tetragonal Ru$_{2}$LaSb$_{2}$ in I4/mmm, No. 139; hybrid DFT (HSE06) (remark: without LO-TO splitting); highest Γ-point phonon frequency 259 cm⁻¹
HfNb2O4 in I41/amd, on the lattice of HfV2O4; HISS; electronic density of states near the Fermi level (within about 0.4 eV) 0.230 states/eV per atom
Pd7Cu in Fm-3m; DFT-PBEsol; atomic volume 14.2 A^3/atom
rhombohedral MgCaSrN$_{6}$C$_{6}$O$_{6}$ in R3, No. 146; HISS; harmonic mean of the directional hole effective masses 2.479 m_e; polycrystalline shear modulus in the Voigt-Reuss-Hill approximation 40.24 GPa; polycrystalline Young's modulus (Hill) 102.2 GPa; maximum zone-centre vibrational frequency of the computational cell 1660 cm⁻¹; formation energy referenced to the R$\bar{3}$ phases of Ca$_{2}$MgN$_{6}$C$_{6}$O$_{6}$ and Sr$_{2}$MgN$_{6}$C$_{6}$O$_{6}$ 2.079 meV/atom; ν (Hill average) 0.270
β-Y$_{2}$Si$_{2}$O$_{7}$ in C2/m, No. 12; DFT-PBEsol (remark: without LO-TO splitting); highest Γ-point phonon frequency 1057 cm⁻¹
tetragonal ordered CdS$_{0.5}$Se$_{0.5}$ in P$\bar{4}$m2, No. 115, +4.5% (110) biaxial strain; DFT (r2SCAN); lattice constant a 4.203 Å; c 6.277 Å; crystallographic density D$_{x}$ 5.064 g/cm³; mean nearest-neighbor separation 2.603 Å; distance from cadmium to the closest atom in its first coordination shell 2.582 Å; longest Cd bond length in the first coordination shell 2.665 Å
tetragonal Cu$_{3}$Ti$_{2}$Ca in P4/mmm, No. 123; DFT-PBEsol; incompressibility 94 GPa
orthorhombic Ir$_{2}$MoTa in Cmmm, No. 65; PET-OMAD-S (machine-learned potential); incompressibility 304 GPa
tetragonal NbGaO$_{4}$ in I$\bar{4}$, No. 82; DFT-PBEsol; ΔE$_{f}$ -2.29 eV/atom
2H-YCuO2 in P63/mmc, at 2.5 GPa; DFT (r2SCAN); theoretical minimum direct energy gap 3.060 eV
B2 AlRh, -1% (111) biaxial strain; PET-OMat-S (machine-learned potential); strain energy E$_{s}$ 3.113 meV/atom; average of the two in-plane principal stresses (tension taken as positive) -3.761 GPa
Pt2ZnAl in P4/mmm; AM05; ΔE$_{f}$ -0.79 eV/atom
tetragonal AlGa$_{2}$In$_{2}$P$_{5}$ in I$\bar{4}$m2, No. 119, in the In$_{2}$Ga$_{2}$AlAs$_{5}$ lattice; DFT (r2SCAN) (remark: without LO-TO splitting); highest Γ-point phonon frequency 393 cm⁻¹
hexagonal ordered PdIn$_{0.5}$Al$_{0.5}$ in P6$_{3}$/mmc, No. 194; TPSS; electronic density of states near the Fermi level (within about 0.2 eV) 0.320 states/eV per atom; energy relative to the P4/mmm phase 79.30 meV/atom
monoclinic WNb$_{5}$ in C2/m, No. 12; PET-MAD-S 1.6 (machine-learned potential); ΔE$_{f}$ -0.01 eV/atom
CdPt in P4/mmm; hybrid DFT (HSE06); theoretical E$_{gap}$ 0.00 eV
rock-salt TaC in Fm$\bar{3}$m, No. 225, uniaxial strain ε = -1.5% along [111]; PET-MAD-S 1.6 (machine-learned potential) (remark: without LO-TO splitting); highest Γ-point phonon frequency 521 cm⁻¹
rhombohedral HgCs$_{2}$Rb$_{2}$P$_{2}$ in R$\bar{3}$m, No. 166; DFT-PBEsol (remark: without LO-TO splitting); highest Γ-point phonon frequency 321 cm⁻¹
rhombohedral ScLiSeTe in R3m, No. 160; DFT-PBEsol; θ$_{D}$^el 284.0 K
rhombohedral Li$_{2}$KAsBr$_{6}$ in R$\bar{3}$, No. 148; DFT-PBEsol; electron effective mass m* 0.78 m_e
triclinic Ga$_{3}$AlCaO$_{7}$ in P1, No. 1, uniaxial strain ε = +1% along [010]; CHGNet 0.3.0 (machine-learned potential); strain energy E$_{s}$ 0.261 meV/atom; σ$_{uniaxial}$ (tensile > 0) 0.607 GPa
Mg2PdSi2 in P4/mbm; r²SCAN+SOC; ΔE$_{f}$ -0.36 eV/atom
trigonal ScInCs$_{2}$S$_{4}$ in P$\bar{3}$m1, No. 164, in the Rb$_{2}$InScS$_{4}$ lattice; hybrid DFT (HSE06); theoretical E$_{gap}$ 2.83 eV
LuMoO4F in P-1; DFT-PBEsol (remark: without LO-TO splitting); highest Γ-point phonon frequency 964 cm⁻¹